Computed values

Compound & Theory & Remark & Activation energy from the adsorbed reactant [eV] \\
\hline
CH2NH2* → CH2NH* + H* on Mo(111) & rev-vdW-DF2 & this method missed its lab check & 0.87 \\
the reaction cyclo[CH2CH2CHCHCH]* → CpH* + H* on Ru(0001) & RPBE//rev-vdW-DF2 & - & 0.40 \\